DFT results

When a silicon substitutional on aluminum in theta-Al2O3 (4-fold O-coordinated Al site, mean distance 1.77 Å, total magnetic moment 0 μB for q = +1 and 1 μB for q = 0) is calculated with DD-r2SCAN (remark: one charge is never the lowest (negative U)), the transition level above valence band (+1/0) is 7.50 eV and the transition level below conduction band (+1/0) is 1.15 eV.
When a pair made of a niobium substitutional on hafnium and a tin substitutional on hafnium in baddeleyite-type HfO2 (most favourable atomic arrangement for each defect charge) is calculated with HSE06 (remark: its two charges lie on unlike sites or axes; not checked against measurements), the transition level above valence band (0/-2) is 4.48 eV, the pressure coefficient of the transition level's height above the valence band (0/-2) is 44 meV/GPa and the pressure coefficient of the transition level's depth below the conduction band (0/-2) is -43 meV/GPa.